First-principles data

According to SCAN, Ga3As2PO12 (C2) (remark: doubtful: it includes the strain energy of another functional's geometry) has an energy of mixing from GaPO4 and GaAsO4 in the P3121 structure of 1.104 meV/atom.